Nb2RuPt [P4/mmm]
functional: DFT-r2SCAN
remark: doubtful
density of electronic states g(E) within roughly 0.2 eV on either side of the Fermi level: 0.755 states/eV per atom

tetragonal Fe1 Mn1 Ni6 [#123]
functional: SCAN
density of electronic states g(E) within roughly 0.2 eV on either side of the Fermi level: 0.437 states/eV per atom
spin polarization near EF: -33.54 %
largest local spin magnetic moment μ_spin: 3.615 μ_B

rhombohedral Fe1 Ni3 Zr2 [#166]
functional: DFT-PBEsol
density of electronic states g(E) within roughly 0.2 eV on either side of the Fermi level: 1.110 states/eV per atom
spin polarization near EF: -32.90 %

monoclinic ordered Mg0.5Cd0.5CoO2 [#6]
functional: DFT-PBE
remark: not the ground state; doubtful
density of electronic states g(E) within roughly 0.2 eV on either side of the Fermi level: 0.180 states/eV per atom
spin polarization near EF: -87.78 %

trigonal Ge1 Sn2 [#164], at 3 GPa
functional: PW91
density of electronic states g(E) within roughly 0.2 eV on either side of the Fermi level: 0.080 states/eV per atom

CdIn [Pmmn]
functional: DFT-PBEsol
density of electronic states g(E) within roughly 0.2 eV on either side of the Fermi level: 0.429 states/eV per atom

Bi2TiAlO6 [P4/mmm], at 1.5 GPa
functional: DFT-PBE
density of electronic states g(E) within roughly 0.2 eV on either side of the Fermi level: 0.292 states/eV per atom

monoclinic Ag1 Al3 Cu2 [#10]
functional: DFT (LDA)
density of electronic states g(E) within roughly 0.2 eV on either side of the Fermi level: 0.317 states/eV per atom

delta-AuSn, +3% [0001]/[11-20] shear strain
functional: DFT-PBEsol
density of electronic states g(E) within roughly 0.2 eV on either side of the Fermi level: 0.323 states/eV per atom
avg. Fermi velocity vF: 11.28 10⁵ m/s
total energy per atom referenced to zero strain: 1.676 meV per atom
shear stress τ: 0.834 GPa

rhombohedral Cd1 Hg4 In1 Sr2 [#166], +1.6% strain along [1-100], no Poisson relaxation
functional: vdW-DF-cx
density of electronic states g(E) within roughly 0.2 eV on either side of the Fermi level: 0.408 states/eV per atom
total energy per atom referenced to zero strain: 1.553 meV per atom
uniaxial tensile stress (negative in compression): 1.063 GPa

delta-TiN, -3% uniaxial strain parallel to [001]
functional: revPBE
density of electronic states g(E) within roughly 0.2 eV on either side of the Fermi level: 0.396 states/eV per atom
avg. Fermi velocity vF: 7.398 10⁵ m/s

Sn5Si2C3 [Cm], on the lattice of Ge5Si2C3
functional: LAK
remark: doubtful
density of electronic states g(E) within roughly 0.2 eV on either side of the Fermi level: 0.303 states/eV per atom

tetragonal Fe5 Ni2 Pt3 [#123], under biaxial strain of -3% in the (100) plane
functional: DFT-PBEsol
density of electronic states g(E) within roughly 0.2 eV on either side of the Fermi level: 0.811 states/eV per atom
spin polarization near EF: -47.96 %
largest local spin magnetic moment μ_spin: 2.723 μ_B
mean biaxial stress (tension positive): -14.43 GPa

monoclinic Mo1 Nb1 Sc1 V1 [#6], +0.75% uniaxial strain parallel to [100]
functional: DFT-PBE
density of electronic states g(E) within roughly 0.2 eV on either side of the Fermi level: 1.297 states/eV per atom
avg. Fermi velocity vF: 2.759 10⁵ m/s
total energy per atom referenced to zero strain: 0.282 meV per atom
uniaxial tensile stress (negative in compression): 0.656 GPa

orthorhombic In1 Sb1 [#59], -1.5% uniaxial strain parallel to [100]
functional: DFT-PBE
density of electronic states g(E) within roughly 0.2 eV on either side of the Fermi level: 0.417 states/eV per atom
avg. Fermi velocity vF: 10.25 10⁵ m/s

tetragonal Fe2 Pd1 Pt1 [#139]
functional: DFT-r2SCAN
density of electronic states g(E) within roughly 0.2 eV on either side of the Fermi level: 0.557 states/eV per atom
avg. Fermi velocity vF: 5.062 10⁵ m/s
spin polarization near EF: -59.90 %
largest local spin magnetic moment μ_spin: 3.339 μ_B

cubic Al3 Rh1 [#221], +2% strain along [111], no Poisson relaxation
functional: DFT-PBEsol
density of electronic states g(E) within roughly 0.2 eV on either side of the Fermi level: 0.323 states/eV per atom
avg. Fermi velocity vF: 6.171 10⁵ m/s
total energy per atom referenced to zero strain: 3.407 meV per atom
uniaxial tensile stress (negative in compression): 3.746 GPa

orthorhombic Mo1 S4 Sn1 [#65], at 1 GPa
functional: DFT-PBEsol
density of electronic states g(E) within roughly 0.2 eV on either side of the Fermi level: 0.506 states/eV per atom

orthorhombic B4 Co3 Fe1 Y2 [#21], +2.4% uniaxial strain parallel to [001]
functional: vdW-DF
density of electronic states g(E) within roughly 0.2 eV on either side of the Fermi level: 0.419 states/eV per atom
total energy per atom referenced to zero strain: 5.742 meV per atom
uniaxial tensile stress (negative in compression): 6.412 GPa

monoclinic ordered Ta0.25Nb0.75As0.5P0.5 [#8]
functional: DFT-PBE
density of electronic states g(E) within roughly 0.2 eV on either side of the Fermi level: 0.166 states/eV per atom

tetragonal Al1 Ni3 Zn2 [#123]
functional: WC
density of electronic states g(E) within roughly 0.2 eV on either side of the Fermi level: 0.486 states/eV per atom

monoclinic Ge2 Ir1 Ni3 Si2 [#6], under biaxial strain of +2% in the (001) plane
functional: DFT-PBE
density of electronic states g(E) within roughly 0.2 eV on either side of the Fermi level: 0.310 states/eV per atom
total energy per atom referenced to zero strain: 7.923 meV per atom
mean biaxial stress (tension positive): 4.564 GPa

cubic Co3 Fe1 [#221]
functional: DFT-PBEsol
remark: doubtful
density of electronic states g(E) within roughly 0.2 eV on either side of the Fermi level: 1.116 states/eV per atom
spin polarization near EF: -53.71 %

InGa2N2As [P3m1]
functional: r2SCAN+D3(BJ)
density of electronic states g(E) within roughly 0.2 eV on either side of the Fermi level: 0.099 states/eV per atom

trigonal C1 Ge1 Si2 [#156], under biaxial strain of +3% in the (0001) plane
functional: DFT (LDA)
density of electronic states g(E) within roughly 0.2 eV on either side of the Fermi level: 0.124 states/eV per atom

cubic Co1 Ni2 Ru1 [#216], at the lattice parameters of FeCoNi2
functional: revPBE
density of electronic states g(E) within roughly 0.2 eV on either side of the Fermi level: 1.417 states/eV per atom
avg. Fermi velocity vF: 1.855 10⁵ m/s
spin polarization near EF: 5.59 %
largest local spin magnetic moment μ_spin: 1.756 μ_B

tetragonal Au2 Cu1 In1 [#123], under biaxial strain of +2% in the (001) plane
functional: DFT-PBEsol
density of electronic states g(E) within roughly 0.2 eV on either side of the Fermi level: 0.297 states/eV per atom
avg. Fermi velocity vF: 11.33 10⁵ m/s

tetragonal Cu2 Hf1 O4 V1 [#123], at the lattice parameters of Li2HfVO4
functional: LAK
density of electronic states g(E) within roughly 0.2 eV on either side of the Fermi level: 0.239 states/eV per atom
spin polarization near EF: 18.76 %
largest local spin magnetic moment μ_spin: 2.345 μ_B

ε-Fe2N-type W2C, under biaxial strain of +1.5% in the (0001) plane
functional: DFT-PBE
density of electronic states g(E) within roughly 0.2 eV on either side of the Fermi level: 0.600 states/eV per atom
total energy per atom referenced to zero strain: 8.374 meV per atom
mean biaxial stress (tension positive): 6.983 GPa

orthorhombic ordered PtPdGe0.5Si0.5 [#47]
functional: PBE+SOC
density of electronic states g(E) within roughly 0.2 eV on either side of the Fermi level: 0.315 states/eV per atom

NbSnPtS6 [Cm], -2.4% biaxial strain in the (010) plane
functional: PBE+D3(BJ)
density of electronic states g(E) within roughly 0.2 eV on either side of the Fermi level: 0.417 states/eV per atom
total energy per atom referenced to zero strain: 6.901 meV per atom
mean biaxial stress (tension positive): -2.198 GPa

beta′-CuZn
functional: LAK
density of electronic states g(E) within roughly 0.2 eV on either side of the Fermi level: 0.235 states/eV per atom
avg. Fermi velocity vF: 13.96 10⁵ m/s